| Formula | Symmetry | Functional | Result |
|---|---|---|---|
| ZnGaAlSe4 | I-4 | DFT-HSE06 | calculated minimum direct band gap 2.75 eV; bandgap calculated with spin–orbit coupling (SOC) 2.60 eV; calculated minimum direct band gap with spin-orbit coupling 2.60 eV |
| LiInSi | F-43m | DFT-HSE06 | calculated minimum direct band gap 1.20 eV; bandgap calculated with spin–orbit coupling (SOC) 0.50 eV |
| Mo2Ba3O6N2 | R-3m | DFT-HSE06 | calculated minimum direct band gap 4.50 eV; bandgap calculated with spin–orbit coupling (SOC) 4.33 eV |
| Gd2TeO6 | P212121 | DFT-HSE06 | calculated minimum direct band gap 5.15 eV; bandgap calculated with spin–orbit coupling (SOC) 5.10 eV |
| ULiCl5 | C2/c | r²SCAN+U | calculated minimum direct band gap 1.75 eV; bandgap calculated with spin–orbit coupling (SOC) 1.63 eV |
| PdFe2Br8 | C2/m | DFT-HSE06 | calculated minimum direct band gap 2.40 eV |
| V2Co2SrO8 | I41cd | DFT-HSE06 | calculated minimum direct band gap 3.73 eV |
| CdMgTe2 | Cm | GW (G0W0@r²SCAN) | calculated minimum direct band gap 2.84 eV; quasiparticle residue at the top of the valence band 0.78; QP weight at the CBM 0.80; bandgap calculated with spin–orbit coupling (SOC) 2.60 eV; calculated minimum direct band gap with spin-orbit coupling 2.60 eV |
| PuCrRbO6 | P21 | DFT-HSE06 | calculated minimum direct band gap 3.06 eV |
| C11H11NO2 | P21 | DFT-HSE06 | calculated minimum direct band gap 4.86 eV; bandgap calculated with spin–orbit coupling (SOC) 4.80 eV |
| SnCrSbO6 | P-31c | DFT-HSE06 | calculated minimum direct band gap 3.13 eV; bandgap calculated with spin–orbit coupling (SOC) 2.88 eV |
| LuCmSe3 | Cmcm | DFT-HSE06 | calculated minimum direct band gap 1.16 eV; bandgap calculated with spin–orbit coupling (SOC) 1.09 eV |
| TaSr2Na3O6 | C2/m | DFT-HSE06 | calculated minimum direct band gap 5.33 eV; bandgap calculated with spin–orbit coupling (SOC) 5.31 eV; calculated minimum direct band gap with spin-orbit coupling 5.33 eV |
| ZrAgTlF6 | P312 | DFT-r2SCAN | calculated minimum direct band gap 3.98 eV; bandgap calculated with spin–orbit coupling (SOC) 3.77 eV |
| Zn2Sr3Li2P4 | P-3m1 | DFT-r2SCAN | calculated minimum direct band gap 0.78 eV |
| C7H13InO2 | P-1 | DFT-HSE06 | calculated minimum direct band gap 4.03 eV; bandgap calculated with spin–orbit coupling (SOC) 3.90 eV |